DFT results

Rb2TaBr5Cl [I4mm]
functional: r2SCAN+rVV10
mean atomic volume: 31.5 Å3/atom